DFT results

With r2SCAN, we obtain for Sr2AuAl [No. 160] a ρ_calc of 4.603 g/cm3, a mean nearest-neighbor separation of 2.979 angstrom, a lattice parameter a of 4.539 angstrom, a c of 24.22 angstrom and an average distance from the Au site to its 3 nearest neighbors of 2.620 angstrom.
With r2SCAN, we obtain for LuPt5As [No. 123] a ρ_calc of 17.35 g/cm3, a mean nearest-neighbor separation of 2.630 angstrom, a lattice parameter a of 4.058 angstrom, a c of 7.120 angstrom and an average distance from the Lu site to its 12 nearest neighbors of 2.876 angstrom.
With r2SCAN, we obtain for TiNb3C4 [No. 25] a ρ_calc of 6.420 g/cm3, a mean nearest-neighbor separation of 2.159 angstrom, a lattice parameter a of 3.088 angstrom, a b lattice parameter of 3.100 angstrom, a c of 10.12 angstrom and an average distance from the C site to its 2 nearest neighbors of 2.174 angstrom.
With HSE06, we obtain for Cd2Zn2SeTe3 [No. 42] a ρ_calc of 5.580 g/cm3, a mean nearest-neighbor separation of 2.612 angstrom, a lattice parameter a of 8.778 angstrom, a b lattice parameter of 8.822 angstrom, a c of 12.56 angstrom and an average distance from the Zn site to its 4 nearest neighbors of 2.633 angstrom.
With PBEsol, we obtain for MoCo3 [No. 139] a ρ_calc of 10.11 g/cm3, a mean nearest-neighbor separation of 2.511 angstrom, a lattice parameter a of 3.554 angstrom, a c of 7.097 angstrom and an average distance from the Mo site to its 12 nearest neighbors of 2.512 angstrom.
With HSE06+D3, we obtain for C6N4 [No. 221] a ρ_calc of 3.320 g/cm3, a mean nearest-neighbor separation of 1.422 angstrom, a lattice parameter a of 5.041 angstrom and a minimum C–neighbor distance d_min of 1.422 angstrom.
Calculations on PbMgAsO4F [C2/c] with HSE06 yield a ρ_calc of 6.027 g/cm3, a mean nearest-neighbor separation of 1.851 angstrom, a lattice parameter a of 6.937 angstrom, a b lattice parameter of 9.265 angstrom, a c of 7.272 angstrom and a cell angle beta (conventional cell) of 113.3 deg.
With HSE06+D3, we obtain for HgCl2 [No. 225] a ρ_calc of 6.375 g/cm3, a mean nearest-neighbor separation of 2.842 angstrom, a lattice parameter a of 6.564 angstrom and a minimum Hg–neighbor distance d_min of 2.842 angstrom. Measurements on HgCl2 (Pnma) find a density of 5.44 g/cm³.
With PBEsol, we obtain for BaZnBiH [No. 156] a ρ_calc of 7.260 g/cm3, a mean nearest-neighbor separation of 2.209 angstrom, a lattice parameter a of 4.606 angstrom, a c of 5.138 angstrom and an average distance from the Ba site to its 3 nearest neighbors of 2.685 angstrom.
Calculations on HfFeCoIn [F-43m] with PBEsol yield a ρ_calc of 11.74 g/cm3, a mean nearest-neighbor separation of 2.656 angstrom, a lattice parameter a of 6.135 angstrom and an average distance from the Hf site to its 8 nearest neighbors of 2.656 angstrom.
With r2SCAN, we obtain for MgBePb2P4 [I-4] a ρ_calc of 5.048 g/cm3, a mean nearest-neighbor separation of 2.348 angstrom, a lattice parameter a of 5.687 angstrom, a c of 11.63 angstrom and an average distance from the Pb site to its 4 nearest neighbors of 2.625 angstrom.
With r2SCAN+rVV10, we obtain for Mn2GeBr6 [P-31c] a ρ_calc of 4.449 g/cm3, a mean nearest-neighbor separation of 2.702 angstrom, a lattice parameter a of 6.756 angstrom and a c of 12.50 angstrom.
With r2SCAN, we obtain for Co2Au6Ni [No. 69] a ρ_calc of 16.06 g/cm3, a mean nearest-neighbor separation of 2.670 angstrom, a b lattice parameter of 11.58 angstrom and an average distance from the Au site to its 12 nearest neighbors of 2.841 angstrom.
With PBEsol, we obtain for TaNi5 [No. 123] a ρ_calc of 11.22 g/cm3, a mean nearest-neighbor separation of 2.450 angstrom, a lattice parameter a of 3.052 angstrom, a c of 7.534 angstrom and an average distance from the Ni site to its 12 nearest neighbors of 2.586 angstrom.
Calculations on MgZn3Se2Te2 [No. 65] with r2SCAN yield a ρ_calc of 5.993 g/cm3, a mean nearest-neighbor separation of 2.736 angstrom, a lattice parameter a of 8.005 angstrom, a b lattice parameter of 11.06 angstrom, a c of 3.965 angstrom and an average distance from the Zn site to its 6 nearest neighbors of 2.791 angstrom.
With r2SCAN, we obtain for Ti2Ni4ZnAl [No. 164] a ρ_calc of 6.754 g/cm3, a mean nearest-neighbor separation of 2.431 angstrom, a lattice parameter a of 3.991 angstrom, a c of 7.536 angstrom and an average distance from the Ti site to its 8 nearest neighbors of 2.593 angstrom.
With r2SCAN, we obtain for Ba3SiSe [No. 74] a ρ_calc of 3.955 g/cm3, a mean nearest-neighbor separation of 3.171 angstrom, a lattice parameter a of 8.486 angstrom, a b lattice parameter of 12.60 angstrom, a c of 8.153 angstrom and an average distance from the Se site to its 6 nearest neighbors of 3.224 angstrom.
Calculations on cubic BaTiO3 [No. 221] ((001)-plane biaxial strain: -0.8%) with r2SCAN yield a ρ_calc of 6.124 g/cm3, a mean nearest-neighbor separation of 2.153 angstrom, a shortest O nearest-neighbour distance of 1.983 angstrom, a longest center-to-vertex distance in the O coordination polyhedron of 2.010 angstrom and a (001) out-of-plane strain of 0.586 %. In experiments on unstrained BaTiO3 (cubic, Pm-3m), the density is 6.02 g/cm³.
With r2SCAN, we obtain for Rh7Al [Fm-3m] (-1.5% biaxial strain in the (001) plane) a ρ_calc of 11.50 g/cm3, a mean nearest-neighbor separation of 2.645 angstrom, a shortest Rh nearest-neighbour distance of 2.645 angstrom, a longest center-to-vertex distance in the Rh coordination polyhedron of 2.686 angstrom and a (001) out-of-plane strain of 1.493 %.
With r2SCAN, we obtain for Ta2Nb2MoP5 [No. 187] (P-6m2 site ordering, fraction of unlike pairs = 7%) a ρ_calc of 8.510 g/cm3, a mean nearest-neighbor separation of 2.513 angstrom, a lattice parameter a of 3.308 angstrom and a c of 32.89 angstrom.
Calculations on SC16 GaAs (under uniaxial strain of +2% in the [110] direction) with r2SCAN yield a ρ_calc of 5.628 g/cm3, a mean nearest-neighbor separation of 2.417 angstrom, a shortest As nearest-neighbour distance of 2.413 angstrom, a longest center-to-vertex distance in the As coordination polyhedron of 2.546 angstrom and an average transverse strain of -0.387 %. When unstrained GaAs (zincblende, F-43m) is measured, the density is 5.317 g/cm³.
Calculations on Co7Pd [No. 44] with PBEsol yield a ρ_calc of 9.797 g/cm3, a mean nearest-neighbor separation of 2.433 angstrom, a lattice parameter a of 2.514 angstrom, a b lattice parameter of 16.14 angstrom, a c of 4.338 angstrom and an average distance from the Pd site to its 12 nearest neighbors of 2.529 angstrom.
With r2SCAN, we obtain for Pt6Zn3Al2Ga [No. 65] a ρ_calc of 14.41 g/cm3, a mean nearest-neighbor separation of 2.651 angstrom, a lattice parameter a of 4.013 angstrom, a b lattice parameter of 12.02 angstrom, a c of 7.125 angstrom and an average distance from the Pt site to its 8 nearest neighbors of 2.682 angstrom.
With r2SCAN, we obtain for Ag3BiSe4 [No. 25] a ρ_calc of 6.204 g/cm3 and a mean nearest-neighbor separation of 2.605 angstrom.